DFT results

We ran r2SCAN+rVV10 on an unsupported (-111) nanosheet comprising 6 cationic layers of m-Hf0.5Zr0.5O2 (P21/c) (Hf and Zr in alternate planes, 2×1 cell, bare, doped with 2 La for Hf and 1 O vacancy per 88 Å² cell, dopants in the outermost cation layer) (remark: not checked against measurements) and found that its solution energy E_sol of La from hexagonal La2O3, with release of monoclinic HfO2 is -0.704 eV per La and its change in E_vac(dopant side) − E_vac(far side) due to doping is -0.82 eV.

When a freestanding (010)-oriented HfO2 thin film 6 cation layers thick, cut from the ferroelectric orthorhombic Pca2_1 phase (polar axis c, 2×1 cell, bare, doped with 2 La for Hf and 1 O vacancy per 53 Å² cell, dopants in the second cation layer at the face with the higher vacuum level before doping) is calculated with PBEsol on r2SCAN+rVV10 geometries (remark: not checked against measurements), the solution energy E_sol of La from hexagonal La2O3, with release of monoclinic HfO2 is -0.513 eV per La and the vacuum-level offset relative to its undoped value (high-E_vac face minus low-E_vac face, labelled prior to doping) is -0.42 eV.

When a free-standing (001) film of 6 cation layers cut from monoclinic (P21/c) ZrO2 (2×1 cell, bare, doped with 1 La for Zr and 1 F for O per 54 Å² cell, dopants in the middle layers) is calculated with LDA on r2SCAN+rVV10 geometries (remark: not checked against measurements), the E_sol, La from hexagonal La2O3 and HF, monoclinic ZrO2 and H2O given off is -0.950 eV per La and the magnitude of the change in the vacuum-level step ΔE_vac due to doping is 0.01 eV.